Crystal	Symmetry	Theory	Result
C₄H₇N₃O₅S	Cc	r2SCAN+rVV10	NN H–N separation 1.02 Å; NN H–O separation 1.02 Å; NN C–H separation 1.08 Å; NN C–O separation 1.24 Å; NN C–N separation 1.31 Å; NN O–S separation 1.46 Å
HfZr₃Pd₂	P4mm	r2SCAN meta-GGA	NN Hf–Pd separation 2.86 Å; NN Zr–Pd separation 2.89 Å
LaHfIr₂Al	I4̄m2	r2SCAN meta-GGA	NN Hf–Ir separation 2.63 Å; NN Ir–Al separation 2.63 Å; NN La–Ir separation 3.25 Å
K₃Y(AsO₄)₂	P3̄m1	r2SCAN meta-GGA	NN As–O separation 1.64 Å; NN Y–O separation 2.23 Å; NN K–O separation 2.50 Å
Zr₂ZnC	R3̄m	r2SCAN meta-GGA	NN Zr–C separation 2.31 Å; NN Zr–Zn separation 2.93 Å
FeOF	P2₁/c	r2SCAN+U	NN Fe–O separation 1.85 Å; NN Fe–F separation 2.05 Å
Sc₂CrAgC	P4/mmm	r2SCAN meta-GGA	NN Cr–C separation 1.93 Å; NN Sc–C separation 2.30 Å; NN Sc–Ag separation 3.01 Å
(NH₄)₂PtBr₆	Fm3̄m	r2SCAN+rVV10	NN N–H separation 1.03 Å; NN Pt–Br separation 2.48 Å
WNi₂Ir	Pmmn	r2SCAN meta-GGA	nearest-neighbour spacing d(Ni–Ni) 2.54 Å; NN Ni–Ir separation 2.56 Å; NN W–Ni separation 2.58 Å
CsKAgF₆	C2	r2SCAN meta-GGA	NN Ag–F separation 1.93 Å; NN K–F separation 2.58 Å; NN Cs–F separation 2.93 Å
RbLiCe₂Se₄	Cmcm	r2SCAN+rVV10	NN Li–Se separation 2.51 Å; NN Ce–Se separation 2.94 Å; NN Rb–Se separation 3.43 Å
Ag2FeI4	I-42m	r2SCAN+U+rVV10	NN Fe–I separation 2.66 Å; NN Ag–I separation 2.82 Å